When the transition state of the gas-phase ligand exchange WH(O)Cl3 + SiH4 → WH2(O)Cl2 + SiH3Cl (singlet path) is calculated with ωB97X-V, the length of the developing silicon–chlorine bond is 2.48 Å and the MBO(Si···Cl) for the bond being formed is 0.51. We ran r2SCAN+rVV10 on a surface W atom (bonded to H and 10 W, and to C of the adsorbate; level with the adsorbate-free surface's top heavy atom; one of 2 alike) beside intact adsorbed C2H4 on pristine W(110) (coverage = 0.88/nm2) and found that its length of the W–H bond is 2.01 Å, its minimum W–W bond length is 2.68 Å, its maximum W–W bond length is 3.19 Å and its bond length between surface W and adsorbate C is 2.34 Å. When Ag on Ti's site in tetragonal SrTiO3 (I4/mcm) (charge 0, spin 1/2, about C1 symmetry, nucleus: O with 1 Ti at 1.87 Å, 1 Ag at 2.10 Å and 3 Sr at 2.57 to 2.78 Å, 2.1 Å from the atom with the most spin) is calculated with PBEsol on HSE06 geometries (remark: this charge is never the stable one; some of the distortion may be the host's own), the isotropic ¹⁷O hyperfine constant A_iso is -67.4 MHz, the electron–nuclear dipolar coupling constant T for ¹⁷O (A∥ = A_iso + 2T) is -31.0 MHz, the ¹⁷O NQCC is -4.45 MHz and the spin-up minus spin-down electron count in the atom's Voronoi cell is 0.197 electrons. We ran r2SCAN+rVV10 on the band of the Hf-O stretch of O bonded to C and Hf (mixed with the O-C stretch of CH3 bonded to O; 2 modes per cell) at the reacting site before the step O-Hf(OMe)3* → O-HfH(OMe)2* + H2C=O (earlier: Hf(OMe)4 monomer binds at O-H and loses OMe as MeOH) on α-cristobalite SiO2(101) with a single-silanol density of 4.9 nm⁻² (slab model with a cell area of 1.6 nm²) (remark: such values missed their lab check in r2SCAN+rVV10; less sure, as it couples to atoms that were held) and found that its lower end of the band's harmonic frequency range is 482 1/cm, its highest harmonic frequency in the band is 503 1/cm, its harmonic vibrational frequency for an electric field normal to the surface is 496 1/cm and its harmonic wavenumber for an electric field parallel to the surface is 485 1/cm. When an Y_{Al}-N_{i} pair in wurtzite AlN (P63mc) (most stable geometry for each charge state) is calculated with r²SCAN (remark: not checked against measurements), the relaxation volume in charge state 0 is 21.9 Å³, the biaxial strain coefficient of the formation energy, (001) plane, tensile strain positive, charge state q = 0 is -613 meV/%, the strain derivative of the defect formation energy for uniaxial stress along [100] (tensile strain positive), charge state 0, minimum over defect orientations is -233 meV/% and the strain derivative of the defect formation energy for uniaxial stress along [100] (tensile strain positive), charge state 0, maximum over defect orientations is -211 meV/%. When brittle cleavage parallel to the (010) crystallographic plane of HfO2 (Pca21) (polar orthorhombic structure, axes b < c < a, with a stepped cut in a cell of 5.24 × 10.10 Å) is calculated with r²SCAN (remark: not checked against measurements), the relaxed work of separation W_sep for the lowest-energy structure found with r2SCAN (both surfaces combined) is 3.79 J m-2. When a shorted capacitor of polar (Pca21) Hf0.5Zr0.5O2 (111) between Ir(111) electrodes (6 cation planes thick, ordered alloy, fcc Ir strained to fit the film, abrupt single-domain model, polarization counted from cubic fluorite, with 1 O added for each outermost cation at its top interface, polarized toward the top interface) is calculated with r2SCAN+rVV10 (remark: the same calculation in HSE06 missed its lab check), the electron barrier height for polarization directed away from the interface is 2.22 eV, the electron Schottky barrier height with polarization pointing toward the interface is 3.17 eV, the hole injection barrier at the electrode from which the polarization points away is 2.37 eV and the φ_Bp at the interface where P points from the film into the electrode is 1.42 eV. When HCl-induced splitting of AlCl2(H2O)-AsH2 (AlAs model cluster) at its Al–As bond under aqueous conditions (3 additional explicit water molecules, 1 M preassociated etchant, incoming ligand binds to the metal first) is calculated with ωB97M-V/SMD//B3LYP-D4 (remark: this method missed its lab check; the vibrations don't confirm a saddle; includes the metal's uptake of water; the metal may hold too few waters), the electronic energy of the third saddle point (Al-As breaking) relative to the separated-reactant limit is -109.5 kJ mol⁻¹. We ran LDA on r2SCAN+rVV10 geometries on a polar Pca2_1 Hf0.5Zr0.5O2(001) slab between the N faces of two TiN(111) electrodes shorted together (8 cation planes thick, ordered alloy, rock-salt TiN strained to fit the film, abrupt single-domain model, polarization counted from cubic fluorite, with 1/2 O added and 1/2 H added for each outermost cation at its top interface, polarized toward the top interface) (remark: not checked against measurements; an electrode reconstructed) and found that its E_z in the film (+z along the out-of-plane polarization) is 1.4 MV/cm. When a Ga_{Hf}-N_{O} pair in HfZrO4 (Pc) (polar orthorhombic phase, Hf and Zr in alternate (001) planes, charge +2, on the O site with 2 Hf at 2.12 to 2.24 Å and 2 Zr at 2.15 to 2.26 Å, atom: N with 2 O at 1.44 to 1.47 Å, 1 Ga at 1.96 Å and 2 Zr at 2.44 to 2.84 Å, part of the defect) is calculated with r2SCAN ΔSCF (remark: such values missed their lab check), the N 1s core-level shift with respect to N_O in the -1 charge state is 6.37 eV, the N 1s initial-state CLS vs. N_O (q = -1) is 5.88 eV and the final-state contribution to the N 1s core-level shift relative to N on the O site in charge state -1 is 0.49 eV. We ran ωB97M-V/SMD//B3LYP-D4 on the second intermediate of Si–Ge bond scission in SiH2(OH)–GeH3 (SiGe cluster model) by OH⁻ plus N(CH3)4⁺ in aqueous solution (3 further explicit waters, etchant at 1 mol/L, its parts already together, associative path; at this point: with the bond broken and a new group on the center) and found that its IAO net charge q(Si) of the central atom is 1.36 e and its intrinsic atomic orbital (IAO) charge of the departing germanium is -0.40 e. When an intermediate of the gas-phase silylation Mo(N(CH3)2)4 + SiH2Cl2 → Mo(N(CH3)2)3(SiHCl2) + HN(CH3)2 (multiplicity = 1, with the newly formed H-N bond, the pre-existing Mo-N bond and no other reacting bond) is calculated with ωB97X-D3(BJ), the H-N internuclear distance for the bond formed in going from reactants to products is 1.02 Å and the H-N Mayer bond order (bond formed by the reaction) is 0.90. We ran LAK on r2SCAN geometries on an In atom (bonded to 6 O at 2.09 to 2.40 Å) in In-Zn-O in the amorphous phase (In:Zn at. ratio 2:1) (defect-free, melt-quenched sample 6) (remark: such values missed their lab check, which had only other elements; a learned potential made the glass) and found that its C_Q(¹¹⁵In) is -270 MHz. We ran harmonic transition-state theory on RPBE//rev-vdW-DF2 on HI* → H* + I* on mixed Al/Ni-terminated NiAl(110), I-precovered at 7.5 per nm² (periodic surface cell of 0.94 square nanometres) (remark: the layer rearranges into a higher form than its reference, and a lower one may exist; the barrier may be too high, as the path starts above the reactants' lowest state) and found that its log10 of the reverse rate constant in s⁻¹ at 300 °C, per site at unit coverages is 8.3. We ran r2SCAN ΔSCF on r2SCAN+rVV10 geometries on a surface O atom (bonded to H and Zn; accepting an H bond from N, accepting an H bond from O; 0.6 Å above the adsorbate-free surface's top heavy atom; one of 2 alike) beside intact adsorbed NH3 on hydroxylated w-ZnO(0001) with a bridging OH coverage of 5.6 nm⁻² (coverage = 0.92/nm2) (remark: the slab has an unscreened polarization field; a bond of the surface opens) and found that its ΔBE_final(O 1s) vs. substrate peak is 1.27 eV. When a single Sn adatom on bare Ge(100), with buckled dimers (p(2×2)) (unreacted with the surface) is calculated with HSE06+D3(BJ)//r2SCAN+rVV10 (remark: the same calculation in r2SCAN+rVV10 missed its lab check), the adatom adsorption energy vs. free atom, sign chosen so that positive means bound is 3.21 eV.